compound & symmetry & case & theory & mean radial displacement of the defect's first coordination shell (positive outward) [Å] & max. displacement of host atoms [Å] \\
\hline
RbZn2BO3Br2 & R32 & neutral B vacancy, 36-atom cell & DFT-HSE06 & 0.180 & 0.615 \\
BaPd$_3$Ga$_2$ & P6/mmm & v$_\text{Ga}^{0}$ defect, 36-atom cell & DFT-r2SCAN & 0.033 & 0.249 \\